HSE06 run on beta-Si3N4 in P63/m, Ti on Si's site (remark: less sure for a partly filled d or f shell; the carriers may be the host's own; a charge may not be stable; the host's gap may be too narrow; this method missed its lab check) finished: transition level ε(-/2-) measured from the VBM = 5.41 eV, transition level ε(-/2-) measured down from the CBM = 0.36 eV